Bi2Sb2S3Te3 in C2/m, No. 12, nanosheet, 1-layer; HSE06@PBE; calculated bandgap energy: 1.20 eV